Simulation summary

Within DFT (LDA), La2RhPt3Sn4 (P-4m2) (at 6 GPa) is found to have a calculated band gap of 0.0 eV. In2GaAlSb4 (P3m1, No. 156) was studied in PET-OMAD-S (machine-learned potential), where its modulus of rigidity (Hill average) equals 22.06 GPa, its Young's modulus (Voigt–Reuss–Hill average) equals 56.77 GPa, its C11 equals 74.13 GPa, its C12 equals 32.34 GPa, its C13 equals 24.23 GPa and its C33 equals 89.63 GPa.